With r²SCAN, we obtain for Ba2LaTaO6 (C2/m) a computed largest spacing between adjacent energy levels near the Fermi level of 4.128 eV and a computed E_LUMO − E_HOMO of 4.128 eV. Calculations on Si-site Zn (ZnSi) in hexagonal YSi2 (1 of 16 replaced) with HSE06 (remark: doubtful: it includes the strain energy of another functional's geometry) yield a substitutional energy of -0.8 eV. With r²SCAN, we obtain for Sb-site Sn (SnSb) (site 3 of 3) in ordered In0.6Ga0.4Sb (F222, orthorhombic) (1 of 15 replaced) a lattice constant a of 6.348 Å, a lattice constant b of 6.361 Å, a c-axis length of 32.28 Å, an average distance from the impurity site to the 4 nearest atoms of 2.776 Å and a ΔV/V (per-atom volumes) of -0.070 %. Calculations on KAuC2 (P4/mmm) with HSE06 yield an enthalpy of formation of 0.1 eV per atom. Calculations on Pt-site Au (AuPt) (7-fold site) in SrPt3Si2 (P6_3/mmc, hexagonal) (1 of 18 replaced) with r²SCAN yield a substitutional energy of 1.2 eV. With WC, we obtain for the neutral O vacancy (VO) (site 2 of 5) in Y3WO7 (C222_1, orthorhombic) (simulation box of 44 atoms) an electronic density of states near the Fermi level (within about 0.4 eV) of 0.049 states/eV per atom. With r2SCAN+SOC, we obtain for CaAuZnGa2 (Imm2, orthorhombic) an electronic density of states near the Fermi level (within about 0.4 eV) of 0.356 states/eV per atom. With WC, we obtain for Sn-site vanadium in chalcopyrite ZnSnAs2 (1 of 8 replaced) a total magnetic moment per cell of 1 μB and a largest local magnetic moment (spin contribution) of 1.458 μB. With HSE06, we obtain for Ge10Si5C (P1, triclinic) (remark: doubtful: the average over energy may be far from the value at the Fermi level itself, and can even change the other way) an electronic density of states near the Fermi level (within about 0.4 eV) of 0.030 states/eV per atom. With PBEsol, we obtain for a SrAgCu(100) slab (I-4m2, tetragonal) (6.4 Å thin film) a computed band gap Eg of 0.0 eV. Calculations on Hf3Rh3Ni2B (P-62m, hexagonal) with LDA yield an electronic density of states near the Fermi level (within about 0.4 eV) of 0.456 states/eV per atom. Calculations on Si-site Ge (GeSi) in CeSi2 (I4_1/amd, tetragonal) (1 of 20 replaced) with r²SCAN yield a substitutional energy of 0.2 eV. With TASK, we obtain for Ag-site Pd (PdAg) in tetragonal AgGaS2 (25% Pd doping) a total magnetic moment per cell of 1 μB and a largest local magnetic moment (spin contribution) of 0.622 μB. Calculations on a KNa2Sb(110) slab (Fm-3m, cubic) (13.6 Å thin film) with r²SCAN yield an ionization potential (IP) of 3.3 eV. With AM05, we obtain for a neutral interstitial H atom (H_{i}) in padmaite (PdBiSe) (24-atom supercell, elemental reference states) (remark: doubtful: it includes the strain energy of another functional's geometry) an energy of formation of 0.6 eV. Calculations on ordered Ge2.5Si1.5C3 (P1, triclinic) with r²SCAN yield a lattice constant a of 3.239 Å, a lattice constant b of 4.748 Å and a c-axis length of 11.98 Å.